Computed values

| formula | symmetry | functional | result |
|---|---|---|---|
| trigonal Fe2Ni3TeO9 | No. 158 | r2SCAN+U | theoretical density 5.96 g/cm^3; energy relative to competing phases 32 meV atom⁻¹ |
| Al3B7O12N2 | P3m1 | r²SCAN | computed Eg 7.66 eV |
| triclinic AlIn4Fe6MnO18 | No. 1 | r2SCAN+U+rVV10 | energy gain ΔE of the lowest spin order identified, collinear or noncollinear, vs. the candidate's own order 0.0 meV per magnetic atom; noncollinear stabilization energy with the crystal structure held fixed 0.0 meV per magnetic atom; noncollinear stabilization energy relative to the most stable collinear configuration 0.0 meV per magnetic atom; stabilisation energy of non-coplanar magnetic order with respect to the lowest-energy planar or collinear order 0.0 meV per magnetic atom; energy of the FM state above the lowest magnetic order (collinear or noncollinear) 79 meV per magnetic atom; net magnetization μ₀M with unconstrained spin directions 0.00 T |
| triclinic FeCs3I3Br2F | No. 1 | r2SCAN+U | computed Eg 1.72 eV |